{"formula": "In4Mg", "sg": "P-3m1", "xc": "r2SCAN+rVV10", "net spin moment [Bohr magnetons per atom]": 0.00}
{"formula": "hafnium ditelluride", "sg": "R-3m", "xc": "r2SCAN+D4", "net spin moment [Bohr magnetons per atom]": 0.00}
{"formula": "AlKLaNbO6", "sg": "F-43m", "xc": "DFT-r2SCAN", "net spin moment [Bohr magnetons per atom]": 0.00}
{"formula": "GeSb2Te", "sg": "R3m", "xc": "DFT-r2SCAN", "net spin moment [Bohr magnetons per atom]": 0.00}
{"formula": "B48K7Pu", "sg": "Pm-3m", "xc": "DFT-r2SCAN", "net spin moment [Bohr magnetons per atom]": 0.00}
{"formula": "O12Sb5Y3", "sg": "I-43m", "xc": "DFT-r2SCAN", "net spin moment [Bohr magnetons per atom]": 0.00}
{"formula": "Ca5IrSm2", "sg": "R-3m", "xc": "DFT-r2SCAN", "remark": "4f moments left out", "net spin moment [Bohr magnetons per atom]": 0.00}
{"formula": "Ag2CuO4", "sg": "P2_1/c", "xc": "DFT-HSE06", "net spin moment [Bohr magnetons per atom]": 0.00}
{"formula": "F6GeHg", "sg": "P4_2/m", "xc": "DFT-r2SCAN", "net spin moment [Bohr magnetons per atom]": 0.00}
{"formula": "ClHHgSZr", "sg": "P3m1", "xc": "r2SCAN+rVV10", "net spin moment [Bohr magnetons per atom]": 0.00}
{"formula": "CuLi2NbS2Se2", "sg": "Cmm2", "xc": "DFT-r2SCAN", "net spin moment [Bohr magnetons per atom]": 0.00}
{"formula": "La3CI6", "sg": "P-1", "xc": "DFT-r2SCAN", "net spin moment [Bohr magnetons per atom]": 0.00}
{"formula": "B3Cu2Ti2", "sg": "Cmcm", "xc": "DFT-r2SCAN", "net spin moment [Bohr magnetons per atom]": 0.00}
{"formula": "CaCrO12P3Ti", "sg": "R3c", "xc": "r2SCAN+U", "net spin moment [Bohr magnetons per atom]": 0.00}
{"formula": "AgCoNiO4", "sg": "P2/m", "xc": "HSEsol", "net spin moment [Bohr magnetons per atom]": 0.00}
{"formula": "chalcopyrite As2MgSn", "xc": "DFT-HSE06", "net spin moment [Bohr magnetons per atom]": 0.00}
{"formula": "Cu2S3Si", "sg": "Imm2", "xc": "DFT-r2SCAN", "net spin moment [Bohr magnetons per atom]": 0.00}
{"formula": "half-Heusler AuMgSn", "sg": "F-43m", "xc": "r2SCAN+rVV10", "net spin moment [Bohr magnetons per atom]": 0.00}
{"formula": "RhSi2", "sg": "Fm-3m", "xc": "DFT-r2SCAN", "net spin moment [Bohr magnetons per atom]": 0.00}
{"formula": "K2ThCl6", "sg": "P-62m", "xc": "DFT-PBEsol", "net spin moment [Bohr magnetons per atom]": 0.00}
{"formula": "delta1-molybdenum mononitride", "xc": "DFT-PBEsol", "net spin moment [Bohr magnetons per atom]": 0.00}
{"formula": "A15 trimolybdenum silicide", "sg": "Pm-3n", "xc": "DFT-r2SCAN", "net spin moment [Bohr magnetons per atom]": 0.00}
{"formula": "sodium perrhenate", "sg": "I4_1/a", "xc": "r2SCANh", "net spin moment [Bohr magnetons per atom]": 0.00}
{"formula": "Sc2Hf2C3Cl2", "sg": "P-3m1", "xc": "DFT-r2SCAN", "net spin moment [Bohr magnetons per atom]": 0.00}